DFT results

| Crystal | Method | Remark | E_c(Y0.6B0.4O1.5) - E_c(GaN) [eV] |
|---|---|---|---|
| GaN channel with an a-Y0.6B0.4O1.5 dielectric | r²SCAN with hybrid band edges | a learned potential made the glass; this method failed a lab check: barrier for electrons | 2.20 |